When In-P bond breaking by H2O in the water-solvated InCl<sub>2</sub>(H<sub>2</sub>O)-PH<sub>2</sub> cluster model of InP (+3 explicit H2O, pure H2O, hydrolysis) is calculated with r2SCAN-D4/SMD//B3LYP-D4 (remark: this method missed its lab check; the metal has fewer neighbors than in many solids, so may react far more easily than its film; the metal may hold too few waters; ωB97M-V's barriers on metals are below measured ones), the Δ‡G at 25 °C (greatest increase from the reactants or any preceding local minimum) is 62.1 kJ mol⁻¹ and the log10 of the reaction rate per bond in 1/s from the Eyring equation for pure water at 25 °C is 1.9.

We ran harmonic transition-state theory on r2SCAN+rVV10//rev-vdW-DF2 on the elementary step CHC(C)O* + * → CCO* + CH* on Mo(110) (remark: the same calculation in rev-vdW-DF2 missed its lab check on barriers) and found that its log10(k<sub>f</sub>/s⁻¹) at 200 °C is 8.0, its log10(k<sub>f</sub>/s⁻¹) at 300 °C is 8.9, its log10(k<sub>f</sub>/s⁻¹) at 400 °C is 9.6 and its log10 of the reverse rate constant in s⁻¹ at 300 °C, per site at unit coverages is 0.3.

We ran r2SCAN + T-matrix and Boltzmann transport on K on the Al site in sapphire (Al<sub>2</sub>O<sub>3</sub>) (off-site K, q = -2, direction-averaged, carrier scattering not included) (remark: this method missed its lab check on dopants that give free carriers; the defect's scattering is probably a little low) and found that its lattice thermal conductivity κ<sub>L</sub> (300 K, 1e17 defects/cm³) is 39.5 W/(m K), its phonon thermal conductivity at 300 K and a defect density of 1 × 10¹⁸ cm⁻³ is 39.3 W/(m K), its lattice thermal conductivity at 300 K for a defect concentration of 1 × 10¹⁹ cm⁻³ is 37.8 W/(m K), its lattice heat conductivity for 1 × 10²⁰ defects per cubic centimetre at 300 K is 29.5 W/(m K) and its phonon thermal conductivity at 300 K and a defect density of 1 × 10²¹ cm⁻³ is 15.4 W/(m K).

When Mg-doped antipolar orthorhombic Pbca HfO<sub>2</sub> with 3.12% Mg on the cation sites and 1.56% charge-compensating O vacancies on the O sites (polar-phase (111) in-plane lattice, ε<sub>∥</sub> = +3%, this phase in its lowest-energy epitaxial orientation, single quasirandom Hf<sub>31</sub>MgO<sub>63</sub> supercell) is calculated with r2SCAN+rVV10, the effective coordination number of Mg is 5.6, the mean bond length around Mg is 2.157 Å, the effective coordination number of Hf is 6.7, the mean bond length around Hf is 2.148 Å, the effective coordination number of O is 3.4 and the mean bond length around O is 2.148 Å.

When the gas-phase reaction BiMe2(iBu) → BiMe2 + iBu is calculated with a collision-limit estimate on CCSD(T)//PBE0-D3(BJ) (remark: not checked against measurements), the common logarithm of an upper bound on the high-pressure-limit rate constant in s⁻¹ at 200 °C is -3.4, the common logarithm of an upper bound on the high-pressure-limit rate constant in s⁻¹ at 300 °C is 0.6 and the common logarithm of an upper bound on the high-pressure-limit rate constant in s⁻¹ at 400 °C is 3.5.

When As in place of Si at the WSi<sub>2</sub>(110) (tetragonal) / TaN(0001) (WC-type, Ta-terminated) coincidence interface (1 solute per 0.71 nm², 4:9 surface unit cell match, twist angle 0.2°, TaN strain 3.1% and 2.3%) is calculated with RPBE (remark: the same calculation in r2SCAN missed its lab check; an idealized interface, with no sites tried inside the TaN; the conductor would break within itself first), the ΔW<sub>sep</sub> per solute atom (Rice-Wang), solute on the TaN fracture surface, negative for embrittlement is -2.34 eV.

When the elementary step CH<sub>3</sub>CH<sub>2</sub>CH<sub>2</sub>* → CH<sub>3</sub>CHCH<sub>2</sub>* + H* on the Si-terminated (011) surface of MnP-type RhSi (axes b < a < c) is calculated with harmonic transition-state theory on rev-vdW-DF2 (remark: this method missed its lab check on barriers), the log10(k<sub>f</sub>/s⁻¹) at 200 °C is 2.0, the log10(k<sub>f</sub>/s⁻¹) at 300 °C is 4.0, the log10(k<sub>f</sub>/s⁻¹) at 400 °C is 5.5 and the log10 of the reverse rate constant in s⁻¹ at 300 °C, per site at unit coverages is 9.1.

We ran RPBE//rev-vdW-DF2 on the reaction C2* → 2 C* on Al/Co-terminated CoAl(110) (remark: the program warned about an electronic state; the saddle has no imaginary mode on a rigid slab; the surface itself rearranges) and found that its activation barrier relative to the adsorbed reactant is 1.53 eV.